Calculations on the gas-phase dissociative ionization e⁻ + Ir(allyl)(CO)2 → Ir(CO)2 + allyl⁺ + 2 e⁻ with r2SCAN-D4//ωB97X-D3(BJ) (remark: not checked against measurements) yield a minimum energy thermochemically required for the reaction at 0 K of 11.72 eV. With scalar-relativistic LDA, we obtain for a free pair of neutral cesium atoms (lowest state found, referenced to the free atoms) (remark: not checked against measurements) an interaction energy at a separation of 1.4 Å of 94.62 eV, an interaction energy at a separation of 1.5 Å of 69.95 eV, an interaction energy at a separation of 1.6 Å of 52.13 eV, an interaction energy at a separation of 1.8 Å of 27.65 eV, an interaction energy at a separation of 2 Å of 14.79 eV and an interaction energy at a separation of 2.2 Å of 7.892 eV. Calculations on gaseous SnF2I (name: difluoroiodotin) with CCSD(T)//ωB97X-D3(BJ) (remark: not checked against measurements; probably a little low, as the bonds to iodine come out too short) yield a VEA of 3.37 eV and an E(neutral) − E(anion) at the anion's equilibrium geometry of 4.30 eV. Calculations on Cu (copper) (space group Fm3̄m, no. 225) (pulled along [111] under a steady isostatic pressure of 8 GPa, otherwise free to deform, stress and strain zeroed after pressurization) with RPBE (remark: not checked against measurements; in r2SCAN an instability sets in before the peak) yield a theoretical tensile strength, taken at the first true-stress peak of 26.3 GPa and an engineering tensile strain at peak stress of 25 %. Calculations on the reaction O-H* + Mo(NMe2)4 → O-Mo(NMe2)3* + HNMe2 (Mo(NMe2)4 = tetrakis(dimethylamido)molybdenum) on OH-terminated amorphous Al₂O₃ (7.2 OH nm⁻²) (slab cell with a surface area of 1.11 nm²) with ωB97M-V//r2SCAN+rVV10 (remark: r2SCAN+rVV10 missed its lab check on barriers; a lower path may exist; a structure isn't fully relaxed; one patch of a glass that a learned potential made; the slab has a lower form) yield a TS energy relative to separated reactants of -1.13 eV. Calculations on a short-circuited TiN(111)/Al₀.₆₇Sc₀.₃₃N(0001)/TiN(111) capacitor with a wurtzite film and Ti-terminated electrodes (8 cation planes thick, ordered alloy with zigzag chains of the rarer cation, rock-salt TiN strained to fit the film, abrupt single-domain model, with 1/3 N removed for each outermost cation at its top interface, polarized away from the top interface, at the interface that the polarization points away from) with r2SCAN+rVV10 (remark: not checked against measurements; the electrode is strained by up to 5.6%) yield an areal number density of film N to electrode Ti contacts of 21.7 per nm², a minimum distance between N in the film and Ti in the electrode of 2.23 Å, a mean separation of film N and electrode Ti atoms in contact across the interface of 2.33 Å, an areal number density of film Al to electrode Ti contacts of 25.3 per nm², a minimum distance between Al in the film and Ti in the electrode of 2.53 Å and a mean separation of film Al and electrode Ti atoms in contact across the interface of 2.95 Å. Calculations on an O atom (bonded to 2 In and 1 Zn; to 3 In and 1 Zn without the defect; 2.82 Å from the defect) at an O vacancy holding one H (charge +1; as H on metal; the missing O was bonded to 3 In and 1 Zn; nearest metals Zn at 1.8 Å, In at 2.1 Å, In at 2.5 Å, In at 2.6 Å and Zn at 3.6 Å) in non-crystalline In–Ga–Zn oxide with [In]:[Ga]:[Zn] = 3:1:2 with DFT-r2SCAN (remark: such values missed their lab check; a learned potential made the glass) yield a NQCC C_Q for ¹⁷O of 4.91 MHz and an asymmetry parameter η of the electric field gradient tensor of 0.34. With DFT-HSE06, we obtain for a N_O-Hᵢ pair in α-quartz silica (space group P3₂21, no. 154) (minimum-energy configuration at every charge state) (remark: the supercell may bias an open shell's anisotropy; not checked against measurements) a minimum principal component of the elastic dipole tensor, charge state +1, Fermi level at the valence band maximum (positive for expansion) of -0.9 eV, an intermediate principal value of the force dipole tensor (elastic dipole, positive for dilation of the crystal) in the +1 charge state, EF at the valence band top of 0.0 eV and a P_max(q = +1, EF = E_VBM), largest eigenvalue of the elastic dipole tensor (positive = expansion) of 2.7 eV. Calculations on gaseous c-C4H2F4⁺ (doublet, rearranged, cation of: 3,3,4,4-tetrafluorocyclobutene) with ωB97X-D3(BJ) yield an E_ZPE of 1.507 eV. Calculations on the gas-phase dissociation AlEt3 → AlEt2 + C2H5 with B2GP-PLYP-D3(BJ)//ωB97X-D3(BJ) (remark: not checked against measurements) yield a bond dissociation energy at 0 K of 3.20 eV. With one-shot HSE06 on r2SCAN+rVV10 orbitals and geometries, we obtain for a free-standing (110) film of 8 cation layers cut from rutile (P42/mnm) SnO2 (bare) (remark: not checked against measurements; the k-mesh can miss a band edge) an E_vac − E_VBM averaged over both surfaces of 8.62 eV. Calculations on H on O's site in wurtzite BeO (space group P63mc) (charge +1) with DFT-HSE06 yield a separation between the hydrogen atom and each of its 3 nearest beryllium atoms of 1.76 Å, a H–Be stretching force constant for the 3 nearest Be neighbors of -0.9 eV/Å², a separation between hydrogen and its 4th closest neighboring beryllium atom of 1.92 Å and a H–Be stretching force constant for the 4th nearest Be atom of -1.5 eV/Å². Calculations on Ag migration by the vacancy mechanism in NiSi (space group Pnma) (on Si's site, paired with a vacancy of Si, axes b < a < c) with PBEsol on r2SCAN geometries (remark: the same calculation in r2SCAN missed its lab check; an upper bound) yield an activation energy of diffusion at a fixed vacancy concentration of 1.37 eV. With r2SCAN+rVV10, we obtain for a vacuum-separated Hf₀.₅Zr₀.₅O₂ (100) slab containing 6 cation planes and constructed from the antipolar orthorhombic structure (space group Pbca) (indexed on a 10.0 × 5.2 × 5.1 Å cell, Hf and Zr in alternate planes, in-plane lattice relaxed, with areas as cut, bare) (remark: not checked against measurements) an effective coordination number in cation layer 1 from the surface, averaged over both faces of 5.4, an effective coordination number in cation layer 2 from the surface, averaged over both faces of 6.8 and an effective coordination number in cation layer 3 from the surface, averaged over both faces of 6.9. With r2SCAN+rVV10//rev-vdW-DF2, we obtain for the reaction CH3CO* → CH3C* + O* on Ir(111) (remark: the same calculation in rev-vdW-DF2 missed its lab check) an Ea from the adsorbed reactant of 1.54 eV. Calculations on the gas-phase reaction Si(OMe)3(dmae) → Si(OMe)3 + dmae (dmae: 2-dimethylaminoethoxo) with a collision-limit estimate on r2SCAN-D4//PBE0-D3(BJ) (remark: not checked against measurements) yield a log10(k∞,max/s⁻¹) at 200 °C of -30.0, a log10(k∞,max/s⁻¹) at 300 °C of -21.0 and a log10(k∞,max/s⁻¹) at 400 °C of -14.8. With r2SCAN ΔSCF on r2SCAN+rVV10 geometries, we obtain for a C atom (in C2H6Al; bonded to 3 H and Al; one of 2 alike) of reacted AlMe3 (split into C2H6Al (on O) and CH3 (on Mo)) on Mo(110)-(2×1) with 0.5 ML of O in threefold hollow sites (surface concentration Γ = 0.89 nm⁻²) (remark: its lab check passed, but had no case like this; other products may be lower) a C 1s BE (vs. EF, one-point calibration to experiment) of 283.25 eV. With PBEsol (partly with r2SCAN force constants) + T-matrix and Boltzmann transport, we obtain for Sb on In's site in wurtzite InN (space group P63mc) (charge +2, no free-carrier scattering, 1e20 defects/cm³, averaged over directions) (remark: the same calculation in r2SCAN missed its lab check on dopants that give free carriers; the host's gap nearly or wholly closes in this functional) a LTC at 300 K with the defect modelled solely by its mass difference ΔM of 111 W m⁻¹ K⁻¹. Calculations on the aqueous oxidation of the Si-Si bond of Si(SiH3)(NH2)(OH)-SiH3 (a cluster model of silicon with nitrogen) by HO2⁻ (stepwise oxidation mechanism, 3 additional explicit waters, etchant concentration 1 mol/L) with ωB97M-V/C-PCM//B3LYP-D4 (remark: this method missed its lab check; the change with temperature is unreliable) yield a log10(k_Eyring/s⁻¹) per bond at 80 °C with 1 mol/L etchant of 8.6. With harmonic transition-state theory on RPBE//rev-vdW-DF2, we obtain for the reaction Al(iPr-amd)(CH3)2* → Al(iPr-amd)(CH3)* + CH3* on Al/Co-terminated CoAl(110) (iPr-amd: N,N'-diisopropylacetamidinate) a log10 kb (s⁻¹ per site, unit coverages) at 300 °C of -0.6 and a log10 of the probability of reaction per surface impingement from the gas at 300 °C of -21.1. With r2SCAN+rVV10, we obtain for a perovskite-type SrTiO₃/BaZrO₃ superlattice with (110) interfaces (1 and 1 cation planes in turn, stress-free, space group Fmm2, pseudocubic axes a ≤ b) (remark: this method missed its lab check; the cell is polar, so this may be a frozen ferroelectric's response; omits the quantum motion that keeps real SrTiO3 non-polar) a frequency of the soft mode polarized along a of 147 cm^-1, an ω_soft (E ∥ b) of 147 cm^-1, a soft phonon frequency for polarization along c of 69 cm^-1, a fraction of the a-axis ionic permittivity due to the soft mode of 0.12, a fraction of the b-axis ionic permittivity due to the soft mode of 0.12 and a relative weight of the soft mode in the phonon part of the permittivity (E ∥ c) of 0.13. Calculations on the reaction Y-O + H2O → Y-OH + H-O of one molecule with one Y-O bond in Y₂O₃ with an amorphous structure (one scissile bond of 3.91 Å picked for a low-energy TS, attacked Y centre bearing 5 O, departing O bearing 3 Y at 81°, 89° and 136° to the scissile bond) with rev-vdW-DF2 on r2SCAN+rVV10 geometries (remark: the same calculation in r2SCAN+rVV10 missed its lab check on reaction energies; a learned potential made the glass; other bonds change too; the search is unsure in glasses with a metal; the molecule falls apart with no barrier; the attacked bond doesn't fully break; counted from a lower form of the glass) yield a ΔrE relative to the infinitely separated molecule and glass, negative if exoergic of -1.04 eV. With HSE06 on r2SCAN geometries, we obtain for cleavage through a sheet of Mg on Si sites in the (111) plane of Si (space group Fd-3m) (1.95 Mg per nm² or 1 per 4 primitive cells of the plane, neutral cell, cut between atomic planes 2.36 Å apart) (remark: not checked against measurements; may depend on the slab's thickness; less certain, as the guest may lift the face's reconstruction) a change in relaxed cleavage energy per magnesium atom (energy of segregation from the crystal to the cleaved surface, negative means embrittlement) of -2.84 eV, a relative change in relaxed work of separation with respect to the pure crystal of -29.1 % and a relaxed work of separation W_sep (both surfaces combined) of 2.17 J/m^2. Calculations on the V(SH)₃⁻ + SH channel of dissociative attachment to V(SH)₄ in the gas phase with r2SCAN-D4//ωB97X-D3(BJ) (remark: not checked against measurements) yield a minimum energy thermochemically required for the reaction at 0 K of 0.74 eV. Calculations on the reaction Al(CH3CH(CH2)CH3)2(acac)* → Al(CH3CH(CH2)CH3)(acac)* + CH3CH(CH2)CH3* on Al-terminated RuAl(100) (acac: acetylacetonate) with harmonic transition-state theory on RPBE//rev-vdW-DF2 yield a 200 °C forward rate constant, log10(k/s⁻¹) of 2.2, a 300 °C forward rate constant, log10(k/s⁻¹) of 4.0, a 400 °C forward rate constant, log10(k/s⁻¹) of 5.3, a log10 kb (s⁻¹ per site, unit coverages) at 300 °C of 1.3 and a log10 of the probability of reaction per surface impingement from the gas at 300 °C of -11.0. Calculations on a Si dangling bond (backed by two Si and one O) with added NH2 near the interface of HfO2 on Si(001) (0.5 Å inside the Si from interface 1, where its top (001) surface meets HfO₂) with DFT-r2SCAN (remark: one site in one model; shallow levels aren't counted; a lower structure may be missing) yield a thermodynamically stable charge state across the entire band gap of Si of 0.00 e. With LAK + Boltzmann transport with a constant mean free path, we obtain for NbNi₃ (space group Pmmn, no. 59) (structure optimized with r2SCAN, axes chosen so that b > c > a) (remark: the same calculation in r2SCAN missed its lab check; a component's sign depends on the scattering that is assumed; so anisotropic that a polycrystal's value can lie far from the mean) a normal Hall coefficient at 295 K (low field along a, negative for n-type conduction) of 2.66 ×10⁻¹⁰ m³/C, an ordinary low-field Hall coefficient RH for B ∥ b at 295 K (negative for electrons) of 3.24 ×10⁻¹⁰ m³/C, an ordinary part of the weak-field Hall coefficient at 295 K for H//c (RH < 0 if electron-like) of -0.271 ×10⁻¹⁰ m³/C and a low-field ordinary Hall constant at 295 K, averaged over field directions (positive if hole-like) of 1.88 ×10⁻¹⁰ m³/C. With DFT-HSE06, we obtain for epsilon-Cu₃Sn (space group Pmmn, no. 59) (cell chosen so that a < b) (remark: not checked against measurements) a (ρ₀λ)_a, constant mean free path of 9.62 ×10⁻¹⁶ Ω m², a resistivity–mean free path product for transport along b, constant-λ approximation of 9.73 ×10⁻¹⁶ Ω m², a resistivity–mean free path product for transport along c, constant-λ approximation of 10.6 ×10⁻¹⁶ Ω m² and a ρλ averaged over directions at constant λ of 9.96 ×10⁻¹⁶ Ω m². Calculations on the initial uptake of bis(tert-butylimido)bis(dimethylamido)molybdenum with no inhibitor on bare W(110) versus amorphous Si₃N₄ with 4.3 NH₂ and 4.3 NH per nm² (p_precursor = 10 Pa) with transition-state theory on optB88-vdW//r2SCAN+rVV10 (no better than guessing on published processes) (remark: r2SCAN+rVV10 missed its lab check on sticking probabilities; first steps on ideal surfaces, not a film's selectivity; one patch of a glass that a learned potential made; the slab has a lower form; this approach missed its lab check on selectivity; uptake on W(110) may be too high) yield a log10 of the relative uptake rate on W(110) versus Si₃N₄ at 150 °C of 2.8, a log10 of the relative uptake rate on W(110) versus Si₃N₄ at 250 °C of 4.0 and a log10 of the relative uptake rate on W(110) versus Si₃N₄ at 350 °C of 4.8. Calculations on the reaction [C5H9O2]* + Hf(NMe2)4 → NMe2* + [C5H9O2]Hf(NMe2)3* (Hf(NMe2)4 = tetrakis(dimethylamido)hafnium) at a full inhibitor layer of pivalic acid (bound by tBuCOOH → C5H9O2* + ½ H2; 3.8 per nm²), less one molecule per cell, on bare Ru(0001) slab (slab cell with a surface area of 1.57 nm²) with r2SCAN+rVV10 yield a Bader charge on the reacting Ru atom in the transition state of 0.08 e, a Bader charge on the reacting O atom in the transition state of -1.29 e, a Bader charge on the reacting Hf atom in the transition state of 2.49 e and a Bader charge on the reacting N atom in the transition state of -1.15 e. Calculations on Ge-doped 3C-SiC (F-43m) with 3.12% of the C sites substituted (1.5×10²¹ cm⁻³) (periodic dopants in the neutral charge state, lattice vectors of the r2SCAN-relaxed undoped host, spin-orbit effects omitted) with TASK on r2SCAN geometries (remark: not checked against measurements) yield a folding-corrected conduction band slope dE/dk relative to the undoped band's, at the energy one electron per dopant would fill up to of 1, a spectral weight retained by the unfolded CB at the energy that one electron per dopant would fill it to of 90 %, a Ge contribution to the conduction band at the energy reached by filling it with one electron per dopant of 2.7 % and a conduction-band character from the original atom on the dopant site before substitution, at the one-electron-per-dopant Fermi level of 0.9 %. With DFT-r2SCAN, we obtain for the coherent twin boundary with (111) as the twin plane in ZnSe (zinc selenide) (space group F4̄3m, no. 216) (rotation twin, 3% tensile strain normal to the plane, including the work done against that constant stress, repeat distance 34 Å) (remark: not checked against measurements; a shift away from the gap comes only from the repetition) a theoretical band gap reduction of -0.002 eV, a valence-band offset relative to the perfect crystal (positive when the edge is higher) of 0.003 eV and a ΔEc relative to the perfect crystal (positive = higher in energy) of 0.005 eV.